{"compound": "Ti2N (dititanium nitride)", "space_group": "P42/mnm", "system": "He at a vacancy trap on the Ti sublattice, 3-fold N-coordinated He, E_f(V_Ti) included, relative to He(g) and removed Ti in its elemental phase", "method": "r2SCAN meta-GGA", "remark": "not checked against measurements", "solution energy E_sol excluding zero-point energy [eV]": 5.05, "ZPE-corrected solution energy [eV]": 5.13}